Computed values

At the LAK on r²SCAN geometries level, an In atom (bonded to 5 O; 3.40 Å from the defect) at an O vacancy (charge 0; the missing O was bonded to 2 In and 2 Ga; nearest metals In at 2.0 Å, Ga at 2.0 Å, Ga at 2.4 Å, In at 2.9 Å and In at 3.4 Å) in amorphous ternary oxide containing indium and gallium in a mole ratio of 1 to 1 (remark: such values missed their lab check, which had only other elements; a learned potential made the glass) shows an indium-115 quadrupolar coupling C_Q of -105 MHz.

At the LAK on r²SCAN geometries level, an In atom (with a share of the trapped electrons; neighbours O at 2.09, 2.23, 2.31 and 2.49 Å; nearest metal Ga at 3.34 Å; 3.39 Å from the defect) at interstitial H (charge -1; as a hydroxyl; nearest metals Ga at 2.6 Å, In at 2.7 Å, In at 2.7 Å, In at 2.8 Å and Ga at 3.0 Å) in amorphous In-Ga oxide (In:Ga = 2:1) (remark: such values missed their lab check, which had only other elements; a learned potential made the glass; it may ionize in a larger cell; metals trap two of the electrons, and in HSE06 such forms are almost never as stable as charge +1; the sign means little, as η is near 1) shows an indium-115 quadrupolar coupling C_Q of -220 MHz and a quadrupolar asymmetry parameter η<sub>Q</sub> of 1.